DFT results

Compound  System  Theory  Remark  Result
inward hopping of O at the Ru (10-10) facet  the most weakly bound atom of an adsorbed layer of 14.4 O atoms/nm² (10 per cell), with the others left on the surface, from its most stable site on the surface to that up to 2.15 Å deep  rev-vdW-DF2  not checked against measurements; metastable, as a structure with a displaced host atom lies lower  overall classical barrier height (ZPE excluded) 0.90 eV; change in the energy barrier on including zero-point energy -0.04 eV; attempt frequency ν_0 (T = 300 °C) 9.2e+12 s⁻¹
surfaceward diffusion of B at C49-TiSi2(021) (Si termination)  axes a < c < b, 1.2 B atoms/nm², from its most stable site 2.37 to 4.73 Å deep to that up to 2.37 Å deep  r2SCAN+rVV10 on rescaled rev-vdW-DF2 geometries  not checked against measurements; the real surface would probably be partly covered by its own adatoms; a host atom moved far off its site; the saddle leads to a state with a displaced host atom  overall classical barrier height (ZPE excluded) 1.33 eV